Simulation summary

formula & system & method & shortest Hf-C bond length between adsorbate and surface [Å] \\
\hline
HfCl$_4$ on the bare TaC(100) surface & 0.78 intact molecules per nm² & vdW-DF2 & 2.10 \\